{"compound": "CrNbS4", "space_group": "Cmmm, orthorhombic", "system": "ε_biax = -0.75% in the (001) plane", "method": "DFT-LDA", "average DOS within approximately ±0.2 eV of the Fermi level [states/eV per atom]": 0.552, "spin polarisation near the Fermi level [%]": 16.15, "largest on-site spin moment [Bohr magnetons]": 2.125}
{"compound": "Si", "space_group": "I4/mmm, tetragonal", "method": "DFT-LDA", "average DOS within approximately ±0.2 eV of the Fermi level [states/eV per atom]": 0.391, "mean magnitude of the group velocity on the Fermi surface [10⁵ m/s]": 17.65, "total energy relative to the beta-tin structure [meV atom⁻¹]": 183.6}
{"compound": "Si4C3Ge", "space_group": "Pm, monoclinic", "system": "ε_biax = -2% in the (001) plane", "method": "r2SCAN+D3(BJ)-ATM", "average DOS within approximately ±0.2 eV of the Fermi level [states/eV per atom]": 0.109}
{"compound": "IrNiGeSi", "space_group": "Pm, monoclinic", "system": "(001)-plane biaxial strain: -2.25%, cell clamped out of plane", "method": "GGA-PBE", "average DOS within approximately ±0.2 eV of the Fermi level [states/eV per atom]": 0.360, "strain energy [meV atom⁻¹]": 19.25, "half-trace of the in-plane stress tensor (compression negative) [GPa]": -10.24}
{"compound": "TaB", "space_group": "Fm-3m, cubic", "system": "constrained to the TaC lattice", "method": "RPBE", "average DOS within approximately ±0.2 eV of the Fermi level [states/eV per atom]": 0.176, "mean magnitude of the group velocity on the Fermi surface [10⁵ m/s]": 6.610}
{"compound": "TaNbCN", "space_group": "P3m1, trigonal", "system": "under uniaxial strain of -2.4% in the [0001] direction", "method": "AM05", "average DOS within approximately ±0.2 eV of the Fermi level [states/eV per atom]": 0.495, "mean magnitude of the group velocity on the Fermi surface [10⁵ m/s]": 3.857}
{"compound": "LiAuTaCl6", "space_group": "R3, rhombohedral", "method": "r²SCAN", "average DOS within approximately ±0.2 eV of the Fermi level [states/eV per atom]": 0.594}
{"compound": "Ti2Ag", "space_group": "I4/mmm, tetragonal", "method": "GGA-PBEsol", "average DOS within approximately ±0.2 eV of the Fermi level [states/eV per atom]": 0.760, "mean magnitude of the group velocity on the Fermi surface [10⁵ m/s]": 3.243}